DFT results

Compound  Space group  Functional  Derivative of the HSE06 energy gap with respect to ln V [eV]  Pressure derivative of the HSE06 energy gap [meV per GPa]
ThTeS  Pnma, #62  HSE06, on r²SCAN+rVV10's cells  3.97  -44.9